We ran PBEsol Born charges on the cell's unreacted Ge-H bonds (6, held in place) around the step Ge-H* + HfCl4 → Ge-HfCl3* + HCl on Ge(100)-(2×1), with one H on each dimer atom (1.3 nm² cell) (remark: not checked against measurements; rough, from few k-points) and found that its combined infrared band strength of their stretches prior to the step, for polarisation normal to the surface is 152 km/mol.
We ran PBEsol Born charges on the cell's unreacted Ge-H bonds (3, held in place) around the step Si-H* + HfCl4 → Si-HfCl3* + HCl on hydrogen-covered (100) face of Si0.5Ge0.5 (2×1 phase, one H bound to each dimer atom) (lateral cell size 1.2 nm²) (remark: not checked against measurements; one random arrangement of the alloy; rough, from few k-points) and found that its combined infrared band strength of their stretches prior to the step, for polarisation normal to the surface is 77 km/mol.
We ran PBEsol Born charges on the cell's unreacted Si-H bonds (14, held in place) around the step H* + H* → H2(g) (with both atoms from the first of two neighbouring top atoms that aren't dimerised (SiH-H and SiH-H); each site atom also has an outer H) on Si(001)-(2×1):H surface (lateral cell size 2.4 nm²) (remark: not checked against measurements; the product may have lower forms; rough, from few k-points) and found that its total IR int. of their str. modes (after step, out-of-plane E-field) is 180 km/mol.
We ran PBEsol Born charges on the cell's unreacted O-H bonds (16, held in place) around the step O-H* + Hf(OMe)4 → O-Hf(OMe)3* + MeOH on hydroxyl-covered (0001) face of alpha-Al2O3 with 15.3 bridged OH groups/nm² (lateral cell size 1.4 nm²) (remark: not checked against measurements; the product may have lower forms; rough, from few k-points) and found that its total IR int. of their str. modes (after step, out-of-plane E-field) is 99 km/mol.
We ran PBEsol Born charges on the cell's unreacted O-H bonds (1, held in place) around the step O-H* + HfCl4 → O-HfCl3* + HCl on dried amorphous SiO2 with strained, exposed Si sites and 1.4 free OH/nm² (lateral cell size 1.5 nm²) (remark: not checked against measurements; one small patch, and a learned potential made the glass; rough, from few k-points) and found that its combined infrared band strength of their stretches prior to the step, for polarisation normal to the surface is 0.0 km/mol.
When the cell's unreacted N-H bonds (21, held in place) around the step N-H* + HfCp(NMe2)3 → N-Hf(C5H5)(NMe2)2* + HNMe2 on β-Si3N4(0001) with 6.0 NH2 and 6.0 NH per nm² (1.5 nm² cell) is calculated with PBEsol Born charges (remark: not checked against measurements; rough, from few k-points), the combined infrared band strength of their stretches prior to the step, for polarisation normal to the surface is 238 km/mol.